Calculated properties

We ran DD-PBE0 on HSE06 geometries on a missing Zn atom adjacent to a Si-on-Zn substitution in zincite (zinc monoxide) (charge +1, spin 1/2, about C1 symmetry, nucleus: Zn with 4 O at 1.94 to 2.00 Å, 2.0 Å from the atom with the most spin, the lower in isotropic coupling's size of 2 such) and found that its CQ(⁶⁷Zn) is 17.4 MHz and its net spin within the atom's Voronoi cell is 0.005 electrons.